a (110)-oriented ZnRhHfSc surface (space group P4mm, no. 99) (thickness t = 9.1 Å) was studied in HSE06, where its work function equals 3.92 eV.